Simulation summary

| Crystal | Symmetry | Functional | Surface energy [J/m2] |
|---|---|---|---|
| Sc$_{6}$CoSb$_{2}$(11$\bar{2}$1) | #189 | r2SCAN | 1.19 |
| MgHgCd$_{2}$S$_{4}$(102) | #121 | r2SCAN | 0.46 |